Formula & Case & Functional & Average C–C bond length over 3 bonds to the defect C [Å] & Average O–Si bond length over 3 bonds to the defect O [Å] \\
\hline
4H-SiC & defect pair of substitutional O on the C site and C on the Si site (O$_{C}$–C$_{Si}$), 4H, q = 0, Cs symmetry & HSE06 at r²SCAN's lattice & 1.599 & 1.837 \\